Calculated properties

r²SCAN run on SrRhGa2 (space group #63) (remark: metallic, and in good metals electrons carry most of the heat) finished: B/G = 2.09, speed of longitudinal sound waves = 3.97 km s⁻¹, vt = 2.15 km s⁻¹, average sound velocity = 2.40 km s⁻¹, characteristic Debye temperature Θ = 257 K, lower limit of lattice thermal conductivity = 0.60 W/m-K
r2SCAN+rVV10 run on C16H12Cl4N2 (space group #14) finished: volume per atom = 11.2 Å³ per atom
r2SCAN+rVV10 run on RbPaAs2 (space group #166) finished: normalized first moment of the occupied As 4s projected density of states about the VBM = -9.13 eV, As 4p electron count per atom (filled states) = 3.7, normalized first moment of the occupied As 4p projected density of states about the VBM = -1.19 eV
r2SCAN + spin-orbit coupling run on C10H7NS (space group #2) finished: energy separation of the spin-split valence bands = 0.00 meV, spin-splitting parameter α of the valence band = 0.00 eV Å, energy separation of the spin-split conduction bands = 0.00 meV, coefficient α of the linear-in-k spin splitting in the conduction band = 0.00 eV Å